Relaxed structures from a DFT study of interstitial Cu at the threading edge (a-type) dislocation in ZnO (P63mc)

They can include metastable forms and reference structures, such as a clean host or a free molecule. Learned potentials proposed many of the starting structures, and made any amorphous part.

The defect in the dipole's cell (CuO340Zn340, charge +1), relaxed in r2SCAN:
681
Lattice="27.3351 0 0 1.646 28.0585 -0.0001 0 0 10.4225" pbc="T T T"
Zn 22.982 0.184 0.013
Zn 26.443 0.348 0.006
Zn 1.484 17.493 0.006
Zn 4.553 17.662 0
Zn 27.143 20.271 0.042
Zn 2.914 20.431 0.023
Zn 6.078 20.524 0.002
Zn 28.386 23.103 0.024
Zn 4.352 23.237 0.01
Zn 22.93 25.441 0.033
Zn 26.444 25.686 0.032
Zn 2.549 25.854 0.021
Zn 5.951 25.986 0.001
Zn 24.045 20.075 0.056
Zn 25.209 23.001 0.234
O 21.395 19.736 1.8
O 21.327 8.415 1.946
O 18.154 8.481 1.943
O 24.508 8.451 1.948
O 15.03 8.639 1.94
O 27.655 8.593 1.948
O 3.371 8.831 1.94
O 11.993 8.859 1.933
O 6.216 9.223 1.924
O 9.155 9.24 1.919
O 19.786 11.289 1.933
O 22.885 11.263 1.938
O 25.964 11.389 1.943
O 16.728 11.458 1.933
O 1.639 11.642 1.943
O 13.722 11.686 1.933
O 4.591 11.948 1.933
O 10.774 11.973 1.926
O 7.68 12.098 1.934
O 21.337 14.093 1.919
O 24.397 14.17 1.934
O 18.306 14.266 1.921
O 15.316 14.523 1.932
O 27.382 14.463 1.946
O 3.039 14.717 1.948
O 12.325 14.754 1.934
O 6.113 14.885 1.946
O 9.247 14.896 1.941
O 22.861 16.907 1.914
O 19.85 17.035 1.898
O 25.805 17.28 1.948
O 16.895 17.36 1.928
O 13.883 17.56 1.939
O 10.809 17.696 1.946
O 18.551 20.196 1.934
O 15.523 20.361 1.94
O 12.422 20.478 1.949
O 20.742 22.823 1.905
O 17.483 23.033 1.934
O 19.624 0.132 1.991
O 22.987 0.139 2.005
O 16.214 0.276 1.976
O 26.435 0.308 1.994
O 2.555 0.504 1.986
O 12.78 0.486 1.972
O 5.982 0.665 1.983
O 9.366 0.659 1.978
O 17.953 2.902 1.972
O 21.309 2.856 1.977
O 24.677 2.9 1.979
O 0.774 3.052 1.976
O 14.553 3.05 1.967
O 4.232 3.266 1.978
O 11.114 3.272 1.972
O 7.677 3.463 1.989
O 19.657 5.617 1.959
O 22.977 5.607 1.962
O 16.329 5.702 1.956
O 26.321 5.68 1.963
O 2.385 5.85 1.962
O 12.954 5.874 1.956
O 5.847 6.154 1.974
O 9.5 6.175 1.972
O 1.481 17.506 1.969
O 4.548 17.674 1.962
O 7.678 17.737 1.954
O 24.15 20.14 1.987
O 27.175 20.285 1.998
O 2.919 20.443 1.985
O 6.079 20.527 1.967
O 9.261 20.538 1.957
O 28.391 23.102 2.001
O 4.355 23.232 1.986
O 14.219 23.179 1.953
O 7.651 23.288 1.971
O 10.939 23.269 1.961
O 22.945 25.401 2.037
O 19.5 25.564 1.992
O 26.425 25.626 2.018
O 2.541 25.828 2.004
O 16.061 25.782 1.969
O 12.672 25.945 1.969
O 5.947 25.971 1.985
O 9.313 26.009 1.975
O 25.104 22.883 2.159
Zn 22.918 18.716 2.526
Zn 19.831 18.847 2.538
Zn 19.618 2.028 2.597
Zn 23 2.041 2.603
Zn 16.215 2.163 2.59
Zn 26.43 2.199 2.601
Zn 2.552 2.391 2.598
Zn 12.782 2.372 2.587
Zn 5.997 2.558 2.594
Zn 9.357 2.552 2.591
Zn 21.313 4.736 2.59
Zn 17.973 4.782 2.586
Zn 24.663 4.782 2.591
Zn 0.722 4.929 2.59
Zn 14.603 4.927 2.582
Zn 4.171 5.139 2.591
Zn 11.173 5.147 2.586
Zn 7.677 5.367 2.591
Zn 19.721 7.484 2.585
Zn 22.927 7.475 2.587
Zn 26.124 7.541 2.588
Zn 16.542 7.561 2.582
Zn 1.93 7.674 2.587
Zn 13.43 7.696 2.579
Zn 4.953 7.869 2.584
Zn 10.419 7.884 2.579
Zn 18.201 10.335 2.578
Zn 21.327 10.27 2.581
Zn 24.465 10.305 2.585
Zn 27.558 10.444 2.586
Zn 15.142 10.493 2.575
Zn 3.234 10.679 2.578
Zn 12.137 10.707 2.569
Zn 6.178 11.05 2.592
Zn 9.195 11.065 2.588
Zn 19.765 13.131 2.569
Zn 22.89 13.105 2.576
Zn 25.989 13.231 2.583
Zn 16.72 13.306 2.569
Zn 1.641 13.493 2.583
Zn 13.73 13.538 2.569
Zn 4.633 13.783 2.592
Zn 10.741 13.809 2.582
Zn 7.686 13.929 2.595
Zn 21.31 15.919 2.557
Zn 24.457 15.996 2.575
Zn 18.261 16.1 2.561
Zn 27.399 16.309 2.593
Zn 15.307 16.374 2.57
Zn 3.077 16.556 2.603
Zn 12.299 16.598 2.581
Zn 6.136 16.726 2.6
Zn 9.233 16.738 2.593
Zn 25.724 19.127 2.586
Zn 16.958 19.209 2.569
Zn 1.439 19.343 2.628
Zn 13.931 19.409 2.58
Zn 4.532 19.522 2.609
Zn 10.825 19.546 2.589
Zn 7.677 19.588 2.598
Zn 21.753 21.389 2.593
Zn 19 22.011 2.573
Zn 15.808 22.202 2.572
Zn 2.751 22.294 2.619
Zn 12.557 22.333 2.581
Zn 6.023 22.385 2.603
Zn 9.293 22.397 2.591
Zn 21.166 24.65 2.603
Zn 17.716 24.887 2.58
Zn 14.324 25.045 2.582
Zn 28.21 24.964 2.633
Zn 4.286 25.102 2.611
Zn 10.978 25.137 2.589
Zn 7.643 25.157 2.598
Zn 22.945 27.336 2.616
Zn 19.524 27.454 2.599
Zn 26.402 27.524 2.619
Zn 2.525 27.712 2.611
Zn 16.088 27.661 2.589
Zn 12.678 27.826 2.589
Zn 5.954 27.854 2.601
Zn 9.32 27.888 2.596
Zn 26.866 22.086 2.677
Zn 24.74 24.787 2.675
Zn 7.692 8.371 2.764
Cu 23.972 21.93 3.334
O 22.438 21.538 4.442
O 16.548 7.562 4.547
O 1.927 7.677 4.548
O 13.439 7.694 4.541
O 4.944 7.867 4.539
O 10.436 7.88 4.534
O 18.198 10.334 4.541
O 21.326 10.272 4.544
O 24.467 10.305 4.548
O 27.565 10.438 4.549
O 15.14 10.488 4.54
O 3.244 10.677 4.544
O 12.131 10.705 4.535
O 6.202 10.997 4.538
O 9.176 11.014 4.534
O 19.759 13.132 4.53
O 22.895 13.107 4.537
O 26.003 13.224 4.546
O 16.718 13.307 4.535
O 13.721 13.531 4.538
O 4.652 13.763 4.549
O 10.726 13.789 4.54
O 7.687 13.906 4.546
O 21.31 15.918 4.51
O 24.475 15.99 4.533
O 18.283 16.122 4.524
O 15.311 16.369 4.539
O 12.295 16.588 4.547
O 22.911 18.693 4.479
O 19.946 18.915 4.491
O 17.013 19.206 4.538
O 19.62 2.036 4.586
O 23.001 2.054 4.591
O 16.22 2.17 4.578
O 26.428 2.218 4.587
O 2.548 2.406 4.586
O 12.787 2.38 4.577
O 9.361 2.547 4.584
O 5.99 2.555 4.587
O 21.314 4.747 4.57
O 17.976 4.792 4.567
O 24.661 4.797 4.571
O 0.718 4.946 4.571
O 14.608 4.937 4.565
O 4.172 5.153 4.577
O 11.171 5.158 4.573
O 7.674 5.322 4.592
O 19.723 7.489 4.552
O 22.925 7.482 4.554
O 26.12 7.546 4.553
O 7.698 8.048 4.596
O 1.66 13.483 4.551
O 27.424 16.295 4.562
O 3.088 16.549 4.566
O 6.141 16.716 4.56
O 9.231 16.728 4.553
O 25.782 19.098 4.562
O 1.43 19.351 4.597
O 13.956 19.404 4.552
O 4.528 19.519 4.579
O 10.833 19.541 4.559
O 7.678 19.584 4.567
O 19.217 21.982 4.569
O 15.879 22.194 4.566
O 2.722 22.297 4.607
O 12.58 22.332 4.567
O 6.013 22.388 4.585
O 9.297 22.398 4.573
O 21.208 24.626 4.611
O 17.747 24.862 4.579
O 14.341 25.042 4.573
O 28.195 24.963 4.629
O 4.276 25.108 4.6
O 10.983 25.14 4.576
O 7.64 25.163 4.584
O 22.953 27.338 4.613
O 19.537 27.448 4.595
O 26.399 27.539 4.611
O 2.517 27.724 4.601
O 16.1 27.66 4.581
O 12.686 27.829 4.579
O 5.948 27.861 4.59
O 9.32 27.893 4.584
O 26.777 22.109 4.659
O 24.752 24.767 4.664
Zn 5.893 6.191 5.142
Zn 9.451 6.217 5.137
Zn 19.618 0.164 5.214
Zn 22.984 0.182 5.22
Zn 16.213 0.296 5.201
Zn 26.446 0.353 5.221
Zn 2.562 0.533 5.21
Zn 12.781 0.502 5.194
Zn 5.986 0.675 5.202
Zn 9.371 0.666 5.196
Zn 17.948 2.926 5.194
Zn 21.305 2.884 5.202
Zn 24.679 2.931 5.201
Zn 0.781 3.084 5.197
Zn 14.549 3.071 5.187
Zn 4.239 3.291 5.192
Zn 11.111 3.294 5.185
Zn 7.68 3.445 5.191
Zn 19.653 5.63 5.185
Zn 22.976 5.622 5.187
Zn 16.321 5.712 5.175
Zn 26.327 5.693 5.181
Zn 2.405 5.862 5.166
Zn 12.934 5.882 5.158
Zn 21.325 8.416 5.185
Zn 24.507 8.448 5.187
Zn 18.153 8.479 5.181
Zn 15.034 8.631 5.178
Zn 27.654 8.582 5.186
Zn 3.365 8.825 5.184
Zn 12.007 8.853 5.176
Zn 6.237 9.178 5.195
Zn 9.147 9.197 5.191
Zn 19.78 11.284 5.181
Zn 22.886 11.256 5.187
Zn 25.972 11.374 5.191
Zn 16.723 11.453 5.177
Zn 1.648 11.626 5.188
Zn 13.718 11.675 5.176
Zn 4.609 11.924 5.187
Zn 10.764 11.951 5.18
Zn 7.684 12.079 5.194
Zn 21.331 14.081 5.178
Zn 24.41 14.148 5.19
Zn 18.301 14.27 5.171
Zn 27.403 14.435 5.194
Zn 15.303 14.509 5.174
Zn 3.06 14.697 5.197
Zn 12.313 14.738 5.183
Zn 6.124 14.873 5.199
Zn 9.246 14.885 5.194
Zn 22.864 16.872 5.152
Zn 19.867 17.065 5.156
Zn 25.835 17.228 5.21
Zn 16.89 17.346 5.176
Zn 1.502 17.488 5.219
Zn 13.879 17.547 5.187
Zn 4.563 17.664 5.213
Zn 7.684 17.73 5.204
Zn 10.808 17.688 5.196
Zn 21.493 19.811 5.202
Zn 18.592 20.171 5.172
Zn 15.548 20.346 5.191
Zn 2.936 20.439 5.235
Zn 6.089 20.526 5.216
Zn 9.27 20.537 5.204
Zn 12.435 20.472 5.197
Zn 20.967 22.776 5.241
Zn 17.578 23.002 5.206
Zn 4.359 23.242 5.228
Zn 14.254 23.174 5.195
Zn 7.657 23.295 5.209
Zn 10.954 23.272 5.2
Zn 19.508 25.57 5.207
Zn 16.074 25.784 5.196
Zn 2.553 25.856 5.231
Zn 5.954 25.988 5.213
Zn 9.319 26.02 5.202
Zn 12.681 25.952 5.196
Zn 24.201 19.886 5.295
Zn 27.187 20.265 5.276
Zn 28.404 23.116 5.285
Zn 22.942 25.454 5.251
Zn 26.457 25.697 5.277
Zn 25.192 23.008 5.377
O 11.993 8.859 7.144
O 6.215 9.224 7.135
O 9.155 9.24 7.13
O 19.786 11.291 7.144
O 22.885 11.266 7.149
O 16.73 11.465 7.145
O 13.722 11.688 7.144
O 4.589 11.951 7.145
O 10.774 11.974 7.137
O 7.68 12.099 7.146
O 21.336 14.095 7.13
O 24.395 14.177 7.145
O 18.313 14.282 7.134
O 15.317 14.527 7.143
O 12.326 14.756 7.146
O 22.853 16.902 7.096
O 19.872 17.072 7.11
O 16.902 17.366 7.142
O 21.444 19.897 7.115
O 18.574 20.194 7.126
O 19.626 0.131 7.205
O 22.988 0.15 7.212
O 16.225 0.26 7.191
O 26.431 0.304 7.208
O 2.552 0.499 7.199
O 12.788 0.475 7.184
O 5.982 0.661 7.195
O 9.37 0.654 7.19
O 17.952 2.901 7.183
O 21.307 2.858 7.189
O 24.679 2.903 7.19
O 14.556 3.044 7.179
O 0.774 3.05 7.188
O 4.231 3.263 7.19
O 11.118 3.268 7.184
O 7.678 3.46 7.201
O 19.656 5.618 7.171
O 22.977 5.609 7.173
O 16.329 5.702 7.168
O 26.322 5.682 7.174
O 2.385 5.85 7.174
O 12.955 5.872 7.168
O 5.846 6.154 7.186
O 9.501 6.172 7.183
O 21.327 8.416 7.157
O 18.154 8.483 7.154
O 24.508 8.453 7.16
O 15.03 8.641 7.152
O 27.655 8.595 7.16
O 3.371 8.834 7.152
O 25.963 11.394 7.155
O 1.637 11.648 7.156
O 27.375 14.477 7.163
O 3.034 14.722 7.16
O 6.111 14.887 7.159
O 9.247 14.898 7.153
O 25.781 17.313 7.176
O 1.466 17.517 7.181
O 13.888 17.562 7.151
O 4.541 17.676 7.175
O 7.676 17.738 7.166
O 10.81 17.697 7.158
O 24.086 20.143 7.174
O 27.117 20.295 7.227
O 2.898 20.439 7.197
O 15.545 20.358 7.152
O 6.071 20.525 7.181
O 9.262 20.537 7.17
O 12.432 20.477 7.16
O 21.065 22.715 7.213
O 24.951 22.864 7.247
O 17.614 22.983 7.18
O 4.332 23.222 7.203
O 14.263 23.163 7.171
O 7.648 23.283 7.185
O 10.953 23.263 7.176
O 22.956 25.425 7.247
O 19.536 25.525 7.199
O 2.531 25.815 7.214
O 16.087 25.756 7.182
O 12.684 25.935 7.181
O 5.943 25.964 7.197
O 9.315 26.004 7.187
O 28.321 23.072 7.252
O 26.409 25.618 7.258
Zn 19.895 18.901 7.741
Zn 19.617 2.026 7.808
Zn 23.001 2.046 7.814
Zn 16.219 2.151 7.801
Zn 26.429 2.196 7.813
Zn 2.551 2.387 7.809
Zn 12.786 2.363 7.798
Zn 9.358 2.548 7.801
Zn 5.997 2.555 7.806
Zn 21.312 4.738 7.801
Zn 17.972 4.781 7.797
Zn 24.664 4.785 7.803
Zn 0.722 4.928 7.801
Zn 14.605 4.922 7.793
Zn 4.171 5.137 7.802
Zn 11.175 5.143 7.797
Zn 7.678 5.365 7.802
Zn 19.72 7.485 7.796
Zn 22.927 7.477 7.798
Zn 26.125 7.542 7.8
Zn 16.542 7.561 7.793
Zn 1.93 7.675 7.798
Zn 13.431 7.695 7.79
Zn 4.952 7.869 7.796
Zn 10.419 7.883 7.79
Zn 18.201 10.337 7.789
Zn 21.327 10.272 7.792
Zn 24.464 10.307 7.797
Zn 27.557 10.447 7.798
Zn 15.144 10.496 7.786
Zn 3.232 10.682 7.79
Zn 12.137 10.708 7.78
Zn 6.177 11.052 7.803
Zn 9.195 11.066 7.799
Zn 19.764 13.133 7.78
Zn 22.889 13.108 7.788
Zn 25.985 13.236 7.796
Zn 16.727 13.315 7.779
Zn 1.635 13.5 7.796
Zn 13.733 13.541 7.78
Zn 4.629 13.787 7.802
Zn 10.741 13.81 7.794
Zn 7.684 13.931 7.806
Zn 21.308 15.92 7.769
Zn 24.443 16.004 7.792
Zn 18.283 16.123 7.769
Zn 27.381 16.326 7.809
Zn 15.316 16.379 7.782
Zn 3.063 16.564 7.813
Zn 12.303 16.601 7.793
Zn 6.131 16.729 7.811
Zn 9.233 16.741 7.804
Zn 22.854 18.683 7.761
Zn 16.994 19.217 7.785
Zn 1.399 19.361 7.835
Zn 13.948 19.414 7.79
Zn 4.516 19.526 7.821
Zn 10.831 19.55 7.799
Zn 7.674 19.59 7.809
Zn 22.595 21.472 7.78
Zn 19.238 21.956 7.753
Zn 26.658 22.115 7.842
Zn 15.885 22.196 7.773
Zn 2.708 22.29 7.828
Zn 12.582 22.333 7.789
Zn 6.011 22.385 7.813
Zn 9.298 22.398 7.801
Zn 21.214 24.616 7.812
Zn 17.747 24.855 7.795
Zn 14.338 25.035 7.793
Zn 28.195 24.95 7.844
Zn 4.279 25.095 7.822
Zn 10.983 25.133 7.801
Zn 7.642 25.154 7.81
Zn 22.954 27.339 7.83
Zn 19.536 27.425 7.808
Zn 26.392 27.517 7.83
Zn 16.098 27.642 7.799
Zn 2.52 27.702 7.821
Zn 5.953 27.849 7.812
Zn 12.683 27.818 7.799
Zn 9.321 27.884 7.807
Zn 25.671 19.158 7.86
Zn 24.715 24.685 7.87
Zn 7.691 8.374 7.976
O 10.435 7.879 9.745
O 12.13 10.705 9.746
O 6.2 10.998 9.749
O 9.174 11.013 9.745
O 19.758 13.128 9.741
O 22.895 13.106 9.748
O 16.714 13.304 9.744
O 13.719 13.53 9.749
O 21.31 15.914 9.722
O 24.456 15.997 9.746
O 18.276 16.113 9.731
O 22.891 18.676 9.695
O 19.889 18.889 9.697
O 19.621 2.033 9.798
O 23 2.053 9.803
O 16.221 2.168 9.789
O 26.426 2.215 9.799
O 2.547 2.405 9.797
O 12.787 2.38 9.787
O 9.361 2.547 9.794
O 5.99 2.555 9.798
O 21.314 4.747 9.781
O 17.977 4.791 9.778
O 24.661 4.797 9.783
O 0.717 4.946 9.782
O 14.608 4.936 9.775
O 4.171 5.153 9.788
O 11.171 5.158 9.783
O 7.674 5.322 9.803
O 19.723 7.488 9.763
O 22.926 7.482 9.765
O 26.121 7.547 9.764
O 16.548 7.561 9.758
O 1.926 7.678 9.759
O 13.438 7.693 9.752
O 4.942 7.868 9.75
O 7.696 8.049 9.808
O 18.198 10.332 9.752
O 21.327 10.272 9.755
O 24.468 10.306 9.759
O 27.563 10.442 9.761
O 15.138 10.486 9.751
O 3.239 10.681 9.755
O 25.999 13.23 9.758
O 1.648 13.495 9.764
O 4.646 13.765 9.76
O 10.724 13.788 9.751
O 7.684 13.906 9.757
O 27.385 16.325 9.776
O 15.307 16.367 9.751
O 3.071 16.554 9.777
O 12.291 16.588 9.758
O 6.134 16.717 9.771
O 9.227 16.728 9.764
O 16.995 19.206 9.756
O 25.666 19.174 9.818
O 1.396 19.356 9.805
O 13.946 19.403 9.762
O 4.513 19.519 9.79
O 10.827 19.541 9.769
O 7.67 19.584 9.778
O 22.519 21.488 9.794
O 19.203 21.962 9.758
O 15.869 22.194 9.766
O 2.717 22.289 9.815
O 12.576 22.332 9.774
O 6.009 22.386 9.794
O 9.294 22.398 9.782
O 21.207 24.621 9.822
O 17.748 24.868 9.79
O 14.339 25.045 9.783
O 28.192 24.964 9.839
O 4.272 25.106 9.811
O 10.981 25.141 9.786
O 7.638 25.163 9.795
O 22.957 27.328 9.832
O 19.538 27.44 9.803
O 26.39 27.535 9.824
O 2.515 27.721 9.811
O 16.1 27.66 9.789
O 12.685 27.829 9.789
O 5.946 27.86 9.801
O 9.319 27.893 9.794
O 26.717 22.119 9.86
O 24.73 24.694 9.896
Zn 9.451 6.216 10.348
Zn 21.435 19.851 10.263
Zn 20.993 22.726 10.331
Zn 19.617 0.159 10.42
Zn 16.215 0.291 10.407
Zn 2.56 0.532 10.42
Zn 12.782 0.502 10.404
Zn 5.984 0.675 10.412
Zn 9.37 0.666 10.407
Zn 17.948 2.924 10.405
Zn 21.304 2.883 10.412
Zn 24.679 2.931 10.412
Zn 0.78 3.082 10.408
Zn 14.55 3.069 10.397
Zn 4.239 3.291 10.402
Zn 11.111 3.293 10.395
Zn 7.679 3.445 10.402
Zn 19.653 5.63 10.396
Zn 22.977 5.622 10.398
Zn 16.321 5.71 10.386
Zn 26.327 5.694 10.392
Zn 2.405 5.863 10.376
Zn 12.934 5.881 10.368
Zn 5.893 6.192 10.353
Zn 21.326 8.416 10.396
Zn 24.507 8.449 10.398
Zn 18.153 8.478 10.392
Zn 15.033 8.63 10.388
Zn 27.654 8.586 10.397
Zn 3.363 8.829 10.394
Zn 12.006 8.852 10.386
Zn 6.235 9.179 10.407
Zn 9.146 9.197 10.402
Zn 19.779 11.281 10.393
Zn 22.886 11.256 10.398
Zn 25.971 11.379 10.401
Zn 16.722 11.451 10.387
Zn 1.644 11.635 10.397
Zn 13.717 11.674 10.386
Zn 4.607 11.925 10.398
Zn 10.763 11.95 10.391
Zn 7.683 12.079 10.405
Zn 21.33 14.078 10.389
Zn 24.406 14.156 10.4
Zn 18.297 14.265 10.38
Zn 15.302 14.508 10.385
Zn 27.39 14.458 10.4
Zn 3.054 14.701 10.408
Zn 12.311 14.738 10.393
Zn 6.12 14.873 10.409
Zn 9.244 14.885 10.404
Zn 22.851 16.883 10.393
Zn 19.862 17.052 10.367
Zn 16.889 17.344 10.382
Zn 25.787 17.284 10.403
Zn 13.876 17.547 10.396
Zn 7.679 17.73 10.414
Zn 10.805 17.688 10.406
Zn 18.572 20.175 10.39
Zn 15.535 20.353 10.398
Zn 9.263 20.537 10.414
Zn 12.428 20.475 10.406
Zn 17.582 22.995 10.372
Zn 14.252 23.175 10.397
Zn 7.653 23.294 10.418
Zn 10.951 23.272 10.407
Zn 19.512 25.559 10.421
Zn 16.074 25.784 10.406
Zn 9.317 26.019 10.413
Zn 12.68 25.953 10.406
